First-principles data

Formula, Symmetry, Functional, ΔH_f [eV/atom]
Li2VSe2, P-4m2, PBE, -0.8